First-principles data

With MACE-MPA-0+D3(BJ) (machine-learned potential), we obtain for YLuTa2O8 (space group P2) a G_VRH of 62.85 GPa and a polycrystalline Young's modulus (Hill) of 163.4 GPa.

Calculations on Cs2TiWI6 (space group P-3m1) with PET-MAD-S 1.6 (machine-learned potential) yield a G_VRH of 10.84 GPa, a polycrystalline Young's modulus (Hill) of 27.20 GPa, a C11 of 23.88 GPa, a C12 of 10.30 GPa, a C13 of 13.26 GPa and a C33 of 59.22 GPa.

With DFT (PBEsol), we obtain for ordered Si0.5Sn0.5 (space group P6_3mc) a G_VRH of 37.65 GPa, a polycrystalline Young's modulus (Hill) of 93.87 GPa, a ΔE (vs. P3m1 phase) of 31.76 meV/atom, an isotropic Poisson ratio (VRH) of 0.247, a HV (empirical estimate) of 5.685 GPa and a polycrystalline longitudinal sound velocity of 4.973 km/s.

Calculations on GaAsP2Se6 (space group P2_1) with PET-OMat-S (machine-learned potential) yield a G_VRH of 6.81 GPa, a polycrystalline Young's modulus (Hill) of 16.21 GPa, an isotropic Poisson ratio (VRH) of 0.190, a polycrystalline longitudinal sound velocity of 2.090 km/s, a transverse elastic wave velocity in the polycrystal of 1.293 km/s and an elastic Debye temperature θD of 140.2 K.

With MACE-MPA-0 (machine-learned potential), we obtain for Sr2ZrPbO6 (space group Fm-3m) a G_VRH of 65.93 GPa, a polycrystalline Young's modulus (Hill) of 170.7 GPa, a C11 of 259.1 GPa, a C12 of 78.17 GPa, a C44 of 53.25 GPa and an isotropic Poisson ratio (VRH) of 0.294.

With GFN1-xTB (tight binding), we obtain for wurtzite InP a G_VRH of 24.78 GPa, a polycrystalline Young's modulus (Hill) of 66.27 GPa, a C11 of 101.7 GPa, a C12 of 53.71 GPa, a C13 of 43.21 GPa and a C33 of 126.8 GPa. Experimentally, InP (F-43m) has a shear modulus of 34 GPa and a Young's modulus of 86 GPa.

With rigid-ion Morse (force field), we obtain for MgZnSiO4 (space group Imma) a G_VRH of 102.8 GPa, a polycrystalline Young's modulus (Hill) of 261.1 GPa, an isotropic Poisson ratio (VRH) of 0.270, a polycrystalline longitudinal sound velocity of 8.493 km/s, a transverse elastic wave velocity in the polycrystal of 4.766 km/s and an elastic Debye temperature θD of 744.8 K.

With MACE-MPA-0+D3(BJ) (machine-learned potential), we obtain for ordered Mg0.4Zn0.6O (space group I-4m2) a G_VRH of 41.85 GPa, a polycrystalline Young's modulus (Hill) of 113.4 GPa, a C11 of 217.8 GPa, a C12 of 73.80 GPa, a C13 of 117.1 GPa and a C33 of 135.7 GPa.